At the r²SCAN+U level, Tl2InVF6 (space group P-1) shows a minimum V–F interatomic distance of 1.92 Å, a minimum In–F interatomic distance of 2.66 Å and a minimum Tl–F interatomic distance of 2.68 Å.

At the DFT (r2SCAN) level, Sc2HfGa (space group P4/mmm) shows an optical reflectivity R at 450 nm of 46 %, an optical reflectivity R at 550 nm of 49 %, an optical reflectivity R at 633 nm of 55 % and an optical reflectivity R at 650 nm of 56 %.